tetragonal Co6WTa (P4/mmm)
functional: r2SCAN meta-GGA
DOS within ~0.4 eV of E_F: 0.759 states/eV per atom

orthorhombic Ta2AsP (Imm2)
functional: DFT (PBEsol)
remark: doubtful: it includes the strain energy of another functional's geometry
formation energy from the elements: -0.8 eV/atom

tetragonal Th2AsP (P4/mmm)
functional: r2SCAN meta-GGA
K_0: 105 GPa

NbMo3S7Se (P3m1), neutral Nb-on-Mo antisite (site 2 of 3), 36-atom cell
functional: PBE+D3(BJ)
mean outward NN displacement Δr around the defect: 0.033 angstrom
largest displacement of a host atom: 0.039 angstrom

cubic Si4GeC3 (P-43m), nitrogen-for-germanium substitution (N_Ge), 1 in every 4 substituted
functional: MACE-MPA-0 (machine-learned potential)
substitution energy: -3.0 eV

ZnMgO2, (001) thin film, around 11 angstroms thick, outermost zinc swapped out for mercury
functional: HSE06 hybrid DFT
VBM depth below vacuum: 4.0 eV

rhombohedral SiGe(11-20) surface (R3m), H-passivated thin film, t = 6.0 Å
functional: DFT (PBE)
VBM depth below vacuum: 4.8 eV

rhombohedral antimony triselenide, neutral vacancy on the selenium sublattice (V_Se) (3-fold site), 35-atom supercell
functional: PBE+D3(BJ)
mean outward NN displacement Δr around the defect: -0.133 angstrom
largest displacement of a host atom: 0.155 angstrom

hexagonal Pd3Pt3SiGe2 (P-6)
functional: DFT (PBEsol)
formation energy from the elements: -0.6 eV/atom

GaAlPSb (R3m), (11-20) surface, 4.1 Å film
functional: PBE0@PBE
computed smallest direct gap: 3.023 eV

orthorhombic W2NbTaSe8 (Pmm2), neutral niobium on the tungsten site (Nb_W) (site 1 of 2), 24-atom supercell
functional: DFT (PBE)
remark: doubtful
DOS within ~0.4 eV of E_F: 0.508 states/eV per atom

monoclinic B12P6As3Bi2Sb (Pm)
functional: PET-OMAD-S (machine-learned potential)
formation energy from the elements: 0.0 eV/atom

anti-Ruddlesden–Popper Ca4As2O (I4/mmm), (100) surface, 11.2 Å film
functional: DFT (PBEsol)
avg. NN distance r_NN: 2.536 angstrom
slab thickness between the outermost nuclei: 9.489 angstrom
shortest interatomic distance d_min: 2.250 angstrom

SnGeO2, ultrathin sheet
functional: DFT (PBEsol)
avg. NN distance r_NN: 1.983 angstrom
thickness t measured between outermost atomic centres: 2.704 angstrom
Ge–neighbour distance averaged over the 3 closest atoms: 1.940 angstrom

cubic CdBa (Pm-3m)
functional: DFT (PBE)
DOS within ~0.4 eV of E_F: 0.853 states/eV per atom
highest Γ-point phonon frequency of the simulation cell: 81.41 cm⁻¹
direction-averaged Drude plasma frequency: 4.396 eV
directionally averaged resistivity–mean free path product: 16.46 10⁻¹⁶ Ω m²

monoclinic CuCo2 (P2/m)
functional: DFT (PBEsol)
net magnetization: 1.1 Bohr magnetons per atom

TaMoCN (P3m1), (11-20) surface, 8.8 Å film
functional: DFT (PBE)
avg. NN distance r_NN: 2.109 angstrom
slab thickness between the outermost nuclei: 7.164 angstrom
shortest interatomic distance d_min: 2.040 angstrom

Hf3TiNb2N6 (C2/m)
functional: PET-OMAD-S (machine-learned potential)
Voigt–Reuss–Hill shear modulus: 147.2 GPa
isotropic Young's modulus in the Voigt–Reuss–Hill (VRH) scheme: 370.8 GPa
Poisson's ratio from the Hill-averaged bulk and shear moduli: 0.260
aggregate compressional wave velocity V_P: 6.431 km/s
transverse wave speed c_T in a polycrystalline solid: 3.664 km/s
Debye temperature Θ_D from the average sound velocity: 549.0 K

monoclinic BiSb3Se3Te3 (Cm)
functional: PBE+D3(BJ)
formation energy from the elements: -0.2 eV/atom

B20 CoGe (P213), (001) surface, 4.6 Å film
functional: DFT (PBEsol)
WF: 4.6 eV

beta-gallium(III) oxide(100) surface, 17.9 Å thin film
functional: DFT-LDA
VBM depth below vacuum: 7.3 eV

TiVO4 (P-421m), (100) surface, 9.1 Å film
functional: r2SCAN meta-GGA
VBM depth below vacuum: 5.8 eV

face-centered cubic iridium(001) surface, 3.8 Å thin film
functional: r2SCAN meta-GGA
DOS within ~0.2 eV of E_F: 1.779 states/eV per atom

Pd2Se3S (P21)
functional: RPBE
remark: doubtful: it includes the strain energy of another functional's geometry
formation energy from the elements: -0.2 eV/atom

Ga6Te3Se2S, sheet
functional: DFT (PBEsol)
remark: doubtful
electron affinity χ: 4.5 eV

tetragonal ZnMgCl4 (P-4m2), aluminum-for-magnesium substitution (Al_Mg), 1 in every 4 substituted
functional: DFT (PBEsol)
remark: doubtful: the moment doesn't fit the electron count, so bands are partly filled on this k-mesh
computed max. energy gap near E_F: 3.118 eV
computed HOMO-LUMO gap: 0.000 eV

rhombohedral cadmium silicon arsenide (R3m)
functional: DFT (PBE)
formation energy from the elements: 0.0 eV/atom
observed: CdSiAs2 (I-42d): formation enthalpy -74.5 kJ/mol, or -0.193 eV/atom

orthorhombic Al5P2As2Sb (Imm2), neutral antimony on the aluminum site (Sb_Al) (next to 4 As), 30-atom cell, μ_i = μ_i(pure element)
functional: DFT (PBEsol)
formation enthalpy: 2.5 eV

A15 Mo3Si (Pm-3n)
functional: DFT (PBE)
DOS within ~0.4 eV of E_F: 0.451 states/eV per atom

CoNiSi4 (R-3m), neutral Co-on-Ni antisite, 24-atom cell, from the pure elements
functional: LAK
remark: doubtful: it includes the strain energy of another functional's geometry
formation enthalpy: 0.1 eV

TiCo2InN (P4/mmm)
functional: DFT (PBE)
DOS within ~0.4 eV of E_F: 0.764 states/eV per atom
near-E_F spin polarization: -20.75 %
maximum atom-resolved spin moment: 1.139 μB

tetragonal ZnNi3Fe2 (P4/mmm)
functional: AM05
DOS within ~0.4 eV of E_F: 0.712 states/eV per atom
near-E_F spin polarization: -31.91 %
maximum atom-resolved spin moment: 2.627 μB